We ran DFT-HSE06 on DyLaO3 (No. 62) (remark: 4f levels left out) and found that its theoretical Eg is 6.31 eV.

We ran DFT-r2SCAN on the (110) surface of Pb2ZrTiO6 (I4mm) and found that its specific surface energy is 0.90 J m-2.

We ran DFT-r2SCAN on Ca3H2Mg (No. 63) and found that its ρ(300 K) is 29.1 μΩ cm.

When Mg3MnTe4 (No. 164) is calculated with r2SCANh, the magnetic moment is 0.00 μB per atom.